With r2SCAN+rVV10//rev-vdW-DF2, we obtain for adsorbed H₂ on Mo(321) with preadsorbed O at 10.8 atoms/nm² (1.11 nm² cell) (remark: the same calculation in rev-vdW-DF2 missed its lab check on clean surfaces; it may split as it lands; it binds differently on the clean surface) a shift in adsorption energy vs. the clean surface (positive if weaker) of 0.21 eV.
Calculations on adsorbed IrH(PF₃)₄ on Ir(111) with preadsorbed O at 5.0 atoms/nm² (1.61 nm² cell) with r2SCAN+rVV10//rev-vdW-DF2 (remark: the same calculation in rev-vdW-DF2 missed its lab check on clean surfaces; an adsorbed state may be short-lived) yield a shift in adsorption energy vs. the clean surface (positive if weaker) of -0.01 eV.
With RPBE//rev-vdW-DF2, we obtain for (CH₃)₂NNH₂ on NH/Rh(111) at a precoverage of 7.9 NH/nm² (1.01 nm² cell) (remark: the same calculation in rev-vdW-DF2 missed its lab check on clean surfaces; it binds differently on the clean surface) a shift in adsorption energy vs. the clean surface (positive if weaker) of 0.40 eV.
Calculations on the C adatom on CO-precovered, Si-terminated CoSi₂(111) (3.6 CO per nm²) (1.12 nm² cell) with optB88-vdW//rev-vdW-DF2 (remark: the same calculation in rev-vdW-DF2 missed its lab check on clean surfaces; the surface itself rearranges) yield a shift in adsorption energy vs. the clean surface (positive if weaker) of 0.72 eV.
Calculations on adsorbed SiH₂Cl₂ on the Si-terminated (111) surface of C54-phase TiSi₂ at a preadsorbed Si coverage of 8.8 atoms nm⁻² (1.36 nm² cell) with RPBE//rev-vdW-DF2 (remark: the same calculation in rev-vdW-DF2 missed its lab check on clean surfaces; an adsorbed state may be short-lived; it binds differently on the clean surface) yield a shift in adsorption energy vs. the clean surface (positive if weaker) of -0.14 eV.
Calculations on atomic H adsorbed on Ru(0001) precovered with 1.9 chd per nm² (1.59 nm² cell, chd: 1,3-cyclohexadiene) with RPBE//rev-vdW-DF2 (remark: the same calculation in rev-vdW-DF2 missed its lab check on clean surfaces; the clean surface's cell may differ in width) yield a shift in adsorption energy vs. the clean surface (positive if weaker) of -0.04 eV.
Calculations on AlH(CH₃)/Al-terminated RuAl(100) with an O precoverage of 16.7 nm⁻² (1.07 nm² cell) with r2SCAN+rVV10//rev-vdW-DF2 (remark: the same calculation in rev-vdW-DF2 missed its lab check on clean surfaces; the surface itself rearranges; the layer rearranges into a lower form than its reference; an adsorbed state may be short-lived; it binds differently on the clean surface) yield a shift in adsorption energy vs. the clean surface (positive if weaker) of -3.06 eV.
With rev-vdW-DF2, we obtain for Al(C2H5)3 adsorbed on Al/Ni-terminated NiAl(110) precovered with 6.4 CO per nm² (0.94 nm² cell) (remark: this method missed its lab check on clean surfaces; it binds differently on the clean surface) a shift in adsorption energy vs. the clean surface (positive if weaker) of 0.43 eV.
Calculations on AlI₃ adsorbed on the mixed aluminum/iridium-terminated (110) face of IrAl already covered with 7.8 chlorine atoms per square nanometer (1.02 nm² cell) with optB88-vdW//rev-vdW-DF2 (remark: the same calculation in rev-vdW-DF2 missed its lab check on clean surfaces; the layer rearranges into a higher form than its reference, and a lower one may exist; it may split as it lands; it binds differently on the clean surface) yield a shift in adsorption energy vs. the clean surface (positive if weaker) of 2.33 eV.